Computed values

amorphous-phase InGaZnO4, Zn atom (with a share of the trapped electrons; neighbours O at 2.01, 2.02, 2.20 and 2.35 Å; nearest metal Zn at 2.38 Å; 4.31 Å from the defect) at interstitial H (charge -1; as a hydroxyl; nearest metals Zn at 2.5 Å, Ga at 2.7 Å, Zn at 2.7 Å, In at 2.8 Å and Zn at 2.8 Å) | DFT (r2SCAN) (remark: such values missed their lab check; a learned potential made the glass; metals trap two of the electrons, and in HSE06 such forms are almost never as stable as charge +1; includes a lasting rearrangement of the glass) | ⁶⁷Zn C_Q 16.1 MHz | EFG tensor asymmetry 0.31